Calculations on a sheet of MoTaAs<sub>2</sub>I<sub>2</sub> [Cm] (number of layers: 2) with LDA yield a density of states within about 0.2 eV of the Fermi level of 0.419 states/eV per atom.
Calculations on the (100) surface plane of Ga<sub>2</sub>Pt<sub>2</sub>Y [I4/mmm] (6.2 Å thick layer) with GGA-PBE yield a density of states within about 0.2 eV of the Fermi level of 0.801 states/eV per atom.
Calculations on the (001) surface plane of Ti<sub>4</sub>ZnAs<sub>4</sub>Se [I4/mmm] (5.1 Å thick layer) with rev-vdW-DF2 yield a density of states within about 0.2 eV of the Fermi level of 1.046 states/eV per atom.
Calculations on the (100) surface plane of orthorhombic iridium monosilicide (13.9 Å thick layer) with GGA-PBE yield a density of states within about 0.2 eV of the Fermi level of 0.582 states/eV per atom.
With r²SCAN, we obtain for the (10-10) surface of ScRuGe [P-62m] (5.9 Å film) a density of states within about 0.2 eV of the Fermi level of 0.750 states/eV per atom.
Calculations on the (001) surface plane of palladium (Pd) (7.7 Å thick layer) with GGA-PBE yield a density of states within about 0.2 eV of the Fermi level of 2.059 states/eV per atom.
With LDA, we obtain for the (100) surface plane of Ti<sub>2</sub>SiGe [Pmn2<sub>1</sub>] (7.3 Å thick layer) a density of states within about 0.2 eV of the Fermi level of 0.723 states/eV per atom.
With GGA-PBEsol, we obtain for the (001) surface plane of Sn<sub>2</sub>AgLi<sub>2</sub> [I4<sub>1</sub>/amd] (9.9 Å thick layer) a density of states within about 0.2 eV of the Fermi level of 0.524 states/eV per atom.
Calculations on a (11-20) film of zirconium diboride (ZrB<sub>2</sub>) (thickness ≈ 9 Å, Nb substituted for the outermost Zr) with GGA-PBE yield a density of states within about 0.2 eV of the Fermi level of 0.290 states/eV per atom.
With GGA-PBE, we obtain for the (10-10) surface plane of rubidium graphite (RbC<sub>8</sub>) [P6/mmm] (17.1 Å thick layer) a density of states within about 0.2 eV of the Fermi level of 0.399 states/eV per atom.
Calculations on AuAgSSe [R3m] with GGA-PBEsol yield a density of states within about 0.2 eV of the Fermi level of 0.764 states/eV per atom and a mean Fermi velocity of 4.906 10⁵ m/s.
Calculations on ε-titanium monoxide with LDA (remark: doubtful) yield a density of states within about 0.2 eV of the Fermi level of 0.140 states/eV per atom.
With GGA-PBEsol, we obtain for the (010) surface plane of orthorhombic platinum silicide [Pnma] (9.0 Å thick layer) a density of states within about 0.2 eV of the Fermi level of 0.362 states/eV per atom.
Calculations on SiWO<sub>4</sub> [Cmmm] with LDA yield a density of states within about 0.2 eV of the Fermi level of 0.296 states/eV per atom.
With GGA-PBEsol, we obtain for the (110) surface plane of β-MnNi (10.1 Å thick layer) a density of states within about 0.2 eV of the Fermi level of 0.648 states/eV per atom, a spin polarisation near the Fermi level of -24.57 % and a largest spin moment on one atom of 3.680 μB.
Calculations on MnCoKAs<sub>2</sub> [I-4m2] with LDA yield a density of states within about 0.2 eV of the Fermi level of 0.541 states/eV per atom, a spin polarisation near the Fermi level of -47.84 % and a largest spin moment on one atom of 1.849 μB.
Calculations on the (10-10) surface plane of Sn<sub>2</sub>NiAg [P-3m1] (3.6 Å thick layer) with WC (remark: doubtful: the k-mesh, or the interpolation on it, may be too coarse) yield a density of states within about 0.2 eV of the Fermi level of 0.669 states/eV per atom.
With GGA-PBE, we obtain for the (0001) surface of Mn3Sn [P63/mmc] (4.2 Å film) a density of states within about 0.2 eV of the Fermi level of 1.335 states/eV per atom, a spin polarisation near the Fermi level of 15.93 % and a largest spin moment on one atom of 2.685 μB.
With WC, we obtain for Rh<sub>2</sub>WTi [P4/mmm] a density of states within about 0.2 eV of the Fermi level of 0.875 states/eV per atom and a mean Fermi velocity of 3.920 10⁵ m/s.
With LDA, we obtain for NiPtSi<sub>2</sub> [Pmc2<sub>1</sub>] a density of states within about 0.2 eV of the Fermi level of 0.237 states/eV per atom.
Calculations on the (10-10) surface plane of Cu<sub>2</sub>Ru<sub>4</sub>Ta<sub>3</sub>Ti<sub>3</sub> [P-3m1] (11.4 Å thick layer) with GGA-PBE yield a density of states within about 0.2 eV of the Fermi level of 0.720 states/eV per atom.
With optB88-vdW, we obtain for a sheet of 1T-titanium diselenide (number of layers: 4) a density of states within about 0.2 eV of the Fermi level of 0.258 states/eV per atom.
Calculations on the (010) surface plane of copper indium telluride (CuInTe<sub>2</sub>) [C2/m] (6.2 Å thick layer) with GGA-PBE yield a density of states within about 0.2 eV of the Fermi level of 0.798 states/eV per atom.
With GGA-PBE, we obtain for the (100) surface plane of epsilon-dititanium nitride (19.8 Å thick layer) a density of states within about 0.2 eV of the Fermi level of 0.737 states/eV per atom.